[TPSS] TiZr₂HfN₄ [P2/m]: DOS within ~0.4 eV of E_F = 0.347 states/eV per atom
[WC] NiPdPtFe [Pmmm], Ga at the Fe position (Ga(Fe)), 25% Ga-doped: DOS within ~0.4 eV of E_F = 0.843 states/eV per atom, near-E_F spin polarization = -41.25 %, total magnetization of the cell = 14.28 Bohr magnetons, largest local spin magnetic moment μ_spin = 3.053 Bohr magnetons
[revPBE] AgAl [P4/mmm]: DOS within ~0.4 eV of E_F = 0.357 states/eV per atom, directionally averaged bare plasma frequency = 8.274 eV, intraband plasma energy for polarisation parallel to the basal plane = 8.277 eV, ħω_p,c = 8.266 eV, directionally averaged resistivity–mean free path product = 8.214 10⁻¹⁶ Ω m², basal-plane resistivity scaling figure of merit (ρ_0λ) = 8.045 10⁻¹⁶ Ω m²
[PBEsol] TaHfSi₄ [C2/m]: DOS within ~0.4 eV of E_F = 0.390 states/eV per atom
[PBE] Al3GaAs4 [Pm-3m]: DOS within ~0.4 eV of E_F = 0.405 states/eV per atom
[PBE] ZrHf₇CN₇ [P1]: DOS within ~0.4 eV of E_F = 0.231 states/eV per atom
[vdW-DF-cx] IrRu₃ [P3̄m1], Fe at the Ir position (Fe(Ir)), 25% Fe-doped: DOS within ~0.4 eV of E_F = 0.919 states/eV per atom, near-E_F spin polarization = -1.82 %, total magnetization of the cell = 2.101 Bohr magnetons, largest local spin magnetic moment μ_spin = 2.332 Bohr magnetons
[PBEsol] NbO (niobium monoxide) [Pm3̄m], neutral O vacancy (V(O)), 24-atom supercell: DOS within ~0.4 eV of E_F = 0.405 states/eV per atom
[PBE] TiZrHfN₃ [P3m1]: DOS within ~0.4 eV of E_F = 0.353 states/eV per atom
[r2SCAN+rVV10] TiNaO₂ [R3m], Co at the Ti position (Co(Ti)), site fraction 1/7: DOS within ~0.4 eV of E_F = 0.205 states/eV per atom, near-E_F spin polarization = 80.00 %, total magnetization of the cell = 6 Bohr magnetons, largest local spin magnetic moment μ_spin = 2.014 Bohr magnetons
[PBEsol] body-centered cubic vanadium: DOS within ~0.4 eV of E_F = 1.629 states/eV per atom
[PBEsol] perovskite strontium ferrate(IV), La at the Sr position (La(Sr)), 14.3% La-doped: DOS within ~0.4 eV of E_F = 0.255 states/eV per atom, near-E_F spin polarization = -30.20 %, total magnetization of the cell = 24.47 Bohr magnetons, largest local spin magnetic moment μ_spin = 2.927 Bohr magnetons
[r2SCAN] PbAg₂GeS₄ [Aem2]: DOS within ~0.4 eV of E_F = 0.100 states/eV per atom
[PBE] Bi4P4Te3S3 [P2/m]: DOS within ~0.4 eV of E_F = 0.401 states/eV per atom
[r2SCAN] Ti3NbC2 [Imm2], Ta substituting for Ti (site 2 of 3), 16.7% Ta: DOS within ~0.4 eV of E_F = 0.614 states/eV per atom
[LAK] Cd3S2Te [C2/m]: DOS within ~0.4 eV of E_F = 0.077 states/eV per atom
[PBEsol] FeB-type titanium monosilicide: DOS within ~0.4 eV of E_F = 0.422 states/eV per atom
[r2SCAN] TaTi₂HfSi₈ [Pm], Mg at the Ti position (Mg(Ti)) (site 2 of 2), site fraction 1/4: DOS within ~0.4 eV of E_F = 0.285 states/eV per atom
[PBE] Zr2CN [Pmmm], neutral N interstitial, under +3% of biaxial strain in the (100) plane ({110} on the underlying cubic axes), 32-atom cell: DOS within ~0.4 eV of E_F = 0.269 states/eV per atom
[LDA] ordered Ti₀.₅Zr₀.₅N [P4/mmm]: DOS within ~0.4 eV of E_F = 0.425 states/eV per atom
[r2SCAN] Ti₃Hf₄N₇ [R3̄m], P at the N position (P(N)) (site 3 of 4), 14.3% P-doped: DOS within ~0.4 eV of E_F = 0.373 states/eV per atom
[PBE] Zr6CN3 [R3], neutral N vacancy (site 1 of 3), 30-atom cell: DOS within ~0.4 eV of E_F = 0.617 states/eV per atom
[GFN1-xTB (tight binding)] NbSe2 [P63/mmc]: DOS within ~0.4 eV of E_F = 1.054 states/eV per atom
[r2SCAN] Heusler AlRu₂Nb, neutral Nb-on-Al antisite defect (Nb(Al)), 32-atom supercell (remark: doubtful): DOS within ~0.4 eV of E_F = 0.236 states/eV per atom